Relaxed structures from a DFT study of the reaction AsH3(g) → AsH2* + H* (dissociative adsorption; AsH2 goes to the Si atom and H to the Ge atom) at the two atoms of one dimer (bare Si and bare Ge) on clean Si0.5Ge0.5(001)-2×1, strained to the lattice of Si (−2.0%)

They can include metastable forms and reference structures, such as a clean host or a free molecule. Learned potentials proposed many of the starting structures, and made any amorphous part.

A slab (AsGe56H35Si56), relaxed in r2SCAN+rVV10 with the first 64 atoms held:
148
Lattice="15.3748 0 0 0 15.3748 0 0 0 25" pbc="T T F"
H 1.922 0.803 6.033
H 5.766 0.766 6
H 9.609 0.803 6.033
H 13.453 0.766 6
H 1.922 3.04 6.033
H 9.609 3.04 6.033
H 5.766 3.078 6
H 13.453 3.078 6
H 1.922 4.647 6.033
H 5.766 4.647 6.033
H 9.609 4.61 6
H 13.453 4.61 6
H 1.922 6.884 6.033
H 5.766 6.884 6.033
H 9.609 6.921 6
H 13.453 6.921 6
H 1.922 8.453 6
H 5.766 8.453 6
H 9.609 8.453 6
H 13.453 8.491 6.033
H 13.453 10.728 6.033
H 1.922 10.765 6
H 5.766 10.765 6
H 9.609 10.765 6
H 1.922 12.335 6.033
H 5.766 12.335 6.033
H 9.609 12.297 6
H 13.453 12.335 6.033
H 1.922 14.571 6.033
H 5.766 14.571 6.033
H 9.609 14.609 6
H 13.453 14.571 6.033
Si 1.922 1.922 7.018
Ge 5.766 1.922 7.018
Si 9.609 1.922 7.018
Ge 13.453 1.922 7.018
Si 1.922 5.766 7.018
Si 5.766 5.766 7.018
Ge 9.609 5.766 7.018
Ge 13.453 5.766 7.018
Ge 1.922 9.609 7.018
Ge 5.766 9.609 7.018
Ge 9.609 9.609 7.018
Si 13.453 9.609 7.018
Si 1.922 13.453 7.018
Si 5.766 13.453 7.018
Ge 9.609 13.453 7.018
Si 13.453 13.453 7.018
Si 0 1.922 8.424
Ge 3.844 1.922 8.424
Si 7.687 1.922 8.424
Ge 11.531 1.922 8.424
Ge 0 5.766 8.424
Si 3.844 5.766 8.424
Ge 7.687 5.766 8.424
Ge 11.531 5.766 8.424
Ge 0 9.609 8.424
Si 3.844 9.609 8.424
Si 7.687 9.609 8.424
Si 11.531 9.609 8.424
Ge 0 13.453 8.424
Ge 3.844 13.453 8.424
Si 7.687 13.453 8.424
Si 11.531 13.453 8.424
Si 7.674 0 9.784
Si 15.341 0.028 9.806
Ge 7.642 3.818 9.832
Si 11.574 3.847 9.839
Ge 15.314 3.817 9.848
Si 3.873 3.867 9.783
Ge 3.852 7.685 9.823
Ge 11.565 7.715 9.839
Si 15.369 7.687 9.817
Ge 3.865 11.501 9.827
Si 7.687 11.529 9.778
Si 11.544 11.532 9.783
Si 15.353 11.534 9.822
Ge 3.851 0.001 9.871
Ge 7.682 7.71 9.857
Ge 11.568 15.344 9.852
Si 1.872 0.031 11.142
Ge 1.963 3.817 11.149
Si 1.892 7.723 11.14
Si 1.899 11.518 11.117
Si 9.61 11.536 11.1
Si 9.575 15.361 11.128
Ge 9.62 3.81 11.175
Si 9.637 7.722 11.182
Si 13.493 0.006 11.284
Ge 5.714 3.837 11.312
Si 13.418 3.824 11.313
Ge 13.504 7.71 11.307
Ge 5.812 11.513 11.288
Ge 13.443 11.548 11.284
Ge 5.806 15.355 11.322
Ge 5.757 7.696 11.358
Si 1.92 1.896 12.525
Si 9.592 1.859 12.511
Ge 1.919 5.796 12.533
Si 1.906 9.631 12.461
Si 9.602 9.643 12.478
Si 9.576 13.448 12.455
Ge 1.897 13.461 12.475
Ge 9.633 5.794 12.575
Si 13.439 1.912 12.677
Si 13.495 9.63 12.736
Si 13.493 13.492 12.706
Ge 5.712 1.908 12.805
Ge 13.494 5.744 12.775
Ge 5.758 5.752 12.823
Ge 5.753 9.623 12.834
Ge 5.768 13.419 12.812
Ge 0.032 1.847 14.041
Ge 11.459 1.836 14.023
Si 0.121 9.536 13.97
Ge 11.477 9.492 14.028
Si 3.662 9.714 14.04
Si 0.076 13.553 14.016
Ge 11.46 13.642 13.987
Si 3.682 1.989 14.085
Ge 7.775 1.976 14.117
Si 0.097 5.902 14.118
Si 7.833 9.707 14.051
Si 3.715 13.252 14.078
Si 7.824 13.287 14.058
Ge 3.755 5.632 14.221
Ge 7.761 5.643 14.224
Ge 11.518 5.905 14.202
Si 0.946 3.874 14.848
Si 10.581 3.862 14.842
Si 2.798 7.699 14.809
Ge 10.555 11.567 14.827
Si 8.692 15.299 14.827
Si 8.689 7.702 14.87
Ge 2.845 15.297 14.875
Si 0.796 11.545 14.988
Si 0.568 7.763 15.503
Si 8.275 11.504 15.563
Ge 10.973 0.02 15.699
Ge 3.203 3.738 15.748
Ge 3.196 11.479 15.694
Ge 0.465 15.338 15.664
Ge 8.336 3.771 15.789
Ge 10.963 7.767 15.766
H 13.41 11.762 16.87
As 14.874 11.473 17.037
H 14.821 10.155 17.751
H 15.21 12.402 18.165

A slab (AsGe56H35Si56), relaxed in r2SCAN+rVV10 with the first 64 atoms held:
148
Lattice="15.3748 0 0 0 15.3748 0 0 0 25" pbc="T T F"
H 1.922 0.803 6.033
H 5.766 0.766 6
H 9.609 0.803 6.033
H 13.453 0.766 6
H 1.922 3.04 6.033
H 9.609 3.04 6.033
H 5.766 3.078 6
H 13.453 3.078 6
H 1.922 4.647 6.033
H 5.766 4.647 6.033
H 9.609 4.61 6
H 13.453 4.61 6
H 1.922 6.884 6.033
H 5.766 6.884 6.033
H 9.609 6.921 6
H 13.453 6.921 6
H 1.922 8.453 6
H 5.766 8.453 6
H 9.609 8.453 6
H 13.453 8.491 6.033
H 13.453 10.728 6.033
H 1.922 10.765 6
H 5.766 10.765 6
H 9.609 10.765 6
H 1.922 12.335 6.033
H 5.766 12.335 6.033
H 9.609 12.297 6
H 13.453 12.335 6.033
H 1.922 14.571 6.033
H 5.766 14.571 6.033
H 9.609 14.609 6
H 13.453 14.571 6.033
Si 1.922 1.922 7.018
Ge 5.766 1.922 7.018
Si 9.609 1.922 7.018
Ge 13.453 1.922 7.018
Si 1.922 5.766 7.018
Si 5.766 5.766 7.018
Ge 9.609 5.766 7.018
Ge 13.453 5.766 7.018
Ge 1.922 9.609 7.018
Ge 5.766 9.609 7.018
Ge 9.609 9.609 7.018
Si 13.453 9.609 7.018
Si 1.922 13.453 7.018
Si 5.766 13.453 7.018
Ge 9.609 13.453 7.018
Si 13.453 13.453 7.018
Si 0 1.922 8.424
Ge 3.844 1.922 8.424
Si 7.687 1.922 8.424
Ge 11.531 1.922 8.424
Ge 0 5.766 8.424
Si 3.844 5.766 8.424
Ge 7.687 5.766 8.424
Ge 11.531 5.766 8.424
Ge 0 9.609 8.424
Si 3.844 9.609 8.424
Si 7.687 9.609 8.424
Si 11.531 9.609 8.424
Ge 0 13.453 8.424
Ge 3.844 13.453 8.424
Si 7.687 13.453 8.424
Si 11.531 13.453 8.424
Si 7.673 0.001 9.782
Si 15.332 0.028 9.805
Ge 7.648 3.818 9.832
Si 11.575 3.847 9.838
Ge 15.315 3.817 9.848
Si 3.879 3.868 9.782
Ge 3.851 7.687 9.827
Ge 11.557 7.717 9.842
Si 15.363 7.686 9.816
Ge 3.871 11.502 9.829
Si 7.691 11.529 9.774
Si 11.546 11.533 9.781
Si 15.355 11.534 9.823
Ge 7.682 7.707 9.854
Ge 11.56 15.344 9.855
Ge 3.846 15.371 9.878
Si 1.856 0.026 11.146
Ge 1.967 3.812 11.142
Si 1.884 7.715 11.139
Si 1.902 11.509 11.118
Si 9.612 11.535 11.092
Si 9.567 15.359 11.135
Ge 9.624 3.807 11.176
Si 9.627 7.721 11.187
Si 13.488 0.01 11.284
Ge 5.722 3.839 11.312
Si 13.419 3.829 11.312
Ge 13.499 7.715 11.308
Ge 5.821 11.514 11.287
Ge 13.447 11.551 11.284
Ge 5.81 15.357 11.322
Ge 5.761 7.696 11.358
Si 9.587 13.444 12.447
Si 1.923 1.893 12.521
Si 9.593 1.859 12.515
Ge 1.924 5.787 12.533
Si 1.913 9.626 12.466
Si 9.604 9.644 12.469
Ge 1.912 13.444 12.495
Ge 9.635 5.789 12.576
Si 13.44 1.918 12.676
Si 13.491 9.636 12.737
Si 13.49 13.496 12.706
Ge 5.725 1.911 12.803
Ge 13.495 5.75 12.776
Ge 5.773 5.754 12.824
Ge 5.784 9.624 12.833
Ge 5.806 13.421 12.81
Ge 11.463 1.839 14.025
Ge 0.038 1.868 14.032
Si 0.104 9.548 13.996
Ge 11.453 9.506 13.989
Si 3.689 9.698 14.027
Ge 11.445 13.627 13.957
Si 3.691 1.99 14.073
Ge 7.782 1.984 14.128
Si 0.1 5.918 14.117
Si 7.855 9.74 14.063
Si 3.757 13.265 14.077
Si 7.854 13.271 14.065
Si 0.043 13.579 14.068
Ge 3.768 5.626 14.216
Ge 7.774 5.656 14.23
Ge 11.52 5.904 14.203
Si 0.95 3.893 14.841
Si 2.815 7.692 14.813
Si 0.948 11.571 14.766
Si 8.702 15.3 14.814
Si 10.584 3.862 14.852
Si 8.701 7.724 14.861
Ge 2.868 15.301 14.88
Ge 10.668 11.568 15.01
Si 0.585 7.77 15.515
Si 8.275 11.514 15.624
Ge 0.484 0.002 15.683
Ge 10.979 0.008 15.673
Ge 3.206 3.735 15.743
Ge 10.974 7.785 15.736
Ge 3.215 11.478 15.654
Ge 8.338 3.781 15.798
H 13.389 11.382 17.191
As 11.896 11.545 17.239
H 11.809 12.76 18.117
H 11.564 10.483 18.245
